Computed values

## CuSbSeTe (C2/m, monoclinic)
r2SCAN+D3(BJ) results
calculated bandgap: 0.50 eV

## SrCaIr3Rh (R3m, rhombohedral)
DFT (LDA) results
calculated bandgap: 0.00 eV

## InAl2PAs2 (C2/m, monoclinic)
MS0 results
calculated bandgap: 0.00 eV

## Mo3WOs2Te8 (P1, triclinic)
hybrid DFT (HSE06) results
calculated bandgap: 0.78 eV